We ran HSE06+D3 on a free-standing 2D crystal of PtLaI in P$\bar{3}$m1 (1 layer) and found that its cleavage energy is 0.16 J/m².

We ran HSE06+D3 on a free-standing 2D crystal of GaInSSe in P3m1 (2 layers) and found that its cleavage energy is 0.20 J/m².

When a free-standing 2D crystal of Ga$_{2}$In$_{2}$Se$_{3}$Te in Pm (2 layers) is calculated with vdW-DF2, the cleavage energy is 0.22 J/m².

When a free-standing 2D crystal of VSe$_{2}$H in R3m (1 layer) is calculated with rVV10, the cleavage energy is 0.45 J/m².

We ran r²SCAN+D3(BJ) on a free-standing 2D crystal of TiZr$_{3}$Se$_{2}$Te$_{6}$ in P2/m (1 layer) and found that its cleavage energy is 0.35 J/m².

We ran r²SCAN+D3(BJ) on a free-standing 2D crystal of Mo$_{2}$WS$_{6}$ in Cm (1 layer) and found that its cleavage energy is 0.45 J/m².

When a sheet of Sn2O3 in R-3 (1 layer) is calculated with rVV10, the cleavage energy is 0.32 J/m².

We ran rev-vdW-DF2 on a sheet of PbAt2 in R-3m (3 layers) and found that its cleavage energy is 0.20 J/m².

We ran r²SCAN+D3(BJ) on a free-standing 2D crystal of BiSBr in P2$_{1}$/m (2 layers) and found that its cleavage energy is 0.24 J/m².

We ran r²SCAN+D3(BJ) on a free-standing 2D crystal of PtHgCl$_{6}$ in C2/m (2 layers) and found that its cleavage energy is 0.25 J/m².

We ran rVV10 on a free-standing 2D crystal of Sb$_{2}$SeTe$_{2}$ in P2/m (2 layers) and found that its cleavage energy is 0.42 J/m².

We ran r²SCAN+D3(BJ) on a free-standing 2D crystal of NbHf$_{4}$S$_{10}$ in C2/m (1 layer) and found that its cleavage energy is 0.36 J/m².

When a sheet of La2PbI2 in R-3m (2 layers) is calculated with LDA, the cleavage energy is 0.12 J/m².

When a free-standing 2D crystal of Sc$_{2}$S$_{3}$ in P$\bar{3}$m1 (2 layers) is calculated with HSE06+D3, the cleavage energy is 0.23 J/m².

When a free-standing 2D crystal of TaSe$_{2}$H in R3m (3 layers) is calculated with r²SCAN+D3(BJ), the cleavage energy is 0.44 J/m².

We ran HSE06+D3 on a free-standing 2D crystal of In$_{2}$S$_{3}$ in Cmc2$_{1}$ (1 layer) and found that its cleavage energy is 0.23 J/m².

We ran PET-OMat-S+D3(BJ) (machine-learned potential) on a free-standing 2D crystal of RhBiBr$_{6}$ in C2 (1 layer) and found that its cleavage energy is 0.20 J/m².

We ran LDA on a free-standing 2D crystal of SbInSeTe$_{2}$ in R3m (1 layer) and found that its cleavage energy is 0.29 J/m².

We ran HSE06+D3 on a free-standing 2D crystal of Sn$_{2}$Se$_{3}$Te in Pm (2 layers) and found that its cleavage energy is 0.23 J/m².

When a free-standing 2D crystal of Mo$_{4}$WS$_{4}$Se$_{6}$ in Cm (1 layer) is calculated with r²SCAN+D3(BJ), the cleavage energy is 0.44 J/m².

We ran HSE06+D3 on a sheet of CdI2 in P-3m1 (3 layers) and found that its cleavage energy is 0.14 J/m².

When a free-standing 2D crystal of PbMgBr$_{4}$ in P2/m (1 layer) is calculated with r²SCAN+rVV10, the cleavage energy is 0.17 J/m².

We ran rev-vdW-DF2 on a free-standing 2D crystal of PdGeS$_{3}$ in Cmc2$_{1}$ (1 layer) and found that its cleavage energy is 0.27 J/m².

When a free-standing 2D crystal of SnTiZrS$_{6}$ in R3 (2 layers) is calculated with r²SCAN+D3(BJ) (remark: doubtful: the cells may differ in a second way, such as a distortion that only some of them made, so their differences needn't come from the stated change), the cleavage energy is 0.34 J/m².